Ag3In4Sn in P3m1 by PBEsol+D3 (remark: doubtful) → electronic DOS in a window of about ±0.4 eV centered on the Fermi energy 0.373 states/eV per atom
MgCdTaPd₉ in I4/mmm, #139 by DFT (r2SCAN) → electronic DOS in a window of about ±0.4 eV centered on the Fermi energy 0.646 states/eV per atom, mixing enthalpy with respect to P4/mmm Mg₂TaPd₉ and P4/mmm Cd₂TaPd₉ 2.638 meV/atom
Ir₂Ni₃Cu₃Al₈ in P4mm, #99 by HISS → electronic DOS in a window of about ±0.4 eV centered on the Fermi energy 0.240 states/eV per atom
UHg₂ in P6/mmm, #191, (101̄0) surface, d_slab = 4.4 Å by WC → electronic DOS in a window of about ±0.2 eV centered on the Fermi energy 2.326 states/eV per atom, electron spin polarization in an energy window around E_F 46.45 %, largest on-site spin moment 2.858 μ_B